compound & symmetry & case & functional & remark & result \\
\hline
FeCoNi$_{4}$S$_{8}$ & I-4m2 & neutral S$_\text{Ni}$ center, supercell size: 28 atoms, reference: pure elements & MACE-MPA-0 (machine-learned potential) & - & defect formation enthalpy ΔH$_{f}$ 2.3 eV \\
WCr & Pm-3m & (110)-oriented surface, 4.2 Å thick layer & HSE12 & - & workfunction 4.9 eV \\
YSc$_{2}$Pd$_{4}$Zn & R-3m & Li$_\text{Zn}$ center, on 1 of 4 sublattice sites & GGA-PBEsol & - & substitution energy E$_{sub}$ 0.2 eV \\
SnGe$_{2}$ & Cmcm & - & HSE & - & DOS within ~0.4 eV of E$_{F}$ 0.127 states/eV per atom \\
Ni$_{7}$Si$_{3}$ & C2/m & (100)-oriented surface, 17.9 Å thick layer & GGA-PBEsol & - & surface energy γ 2.2 J/m2 \\
Sb$_{2}$OS$_{2}$ & C2/m & - & DD-r2SCANH & - & computed VBM–CBM gap 2.1 eV \\
y-Y$_{2}$Si$_{2}$O$_{7}$ & - & Sn$_\text{Y}$ center, on 1 of 8 sublattice sites & DSH & doubtful & computed max. energy gap near E$_{F}$ 3.048 eV \\
CdCr$_{2}$S$_{4}$ & I4$_{1}$/amd & Sb$_\text{Cd}$ center, on 1 of 4 sublattice sites & GGA-PBEsol & doubtful: the moment doesn't fit the electron count, so bands are partly filled on this k-mesh & total spin moment m$_{s}$ of the cell 23.55 μB; largest local magnetic moment (spin contribution) 2.838 μB \\